DFT results

Calculations on monoclinic O3 Rb3 Tl1 (C2/m) with r²SCAN yield an n-type DOS effective mass of 0.48 m₀, a N_c at room temperature of 8.4e+18 cm⁻³, an E_CB2 − E_CB1 of 1.70 eV, a valence-band hole effective mass of 8.4 m₀, a valence band DOS mass of 13 m₀ and a hole effective density of states (Nv) at room temperature of 1.1e+21 cm⁻³. Calculations on orthorhombic Cs1 H2 P1 (Imm2) with r2SCAN+rVV10 yield an n-type DOS effective mass of 1.2 m₀, a N_c at room temperature of 3.1e+19 cm⁻³, an E_CB2 − E_CB1 of 2.41 eV, a valence-band hole effective mass of 0.83 m₀, a valence band DOS mass of 1.0 m₀ and a hole effective density of states (Nv) at room temperature of 2.6e+19 cm⁻³.